Calculated properties

* InZr2N3 in C2/m: r2SCAN density of electronic states g(E) within roughly 0.4 eV on either side of the Fermi level 0.206 states/eV per atom, highest Γ-point phonon frequency of the simulation cell 549.6 cm^-1
* La2Fe2Al2C in C2/m: OFR2 density of electronic states g(E) within roughly 0.4 eV on either side of the Fermi level 0.755 states/eV per atom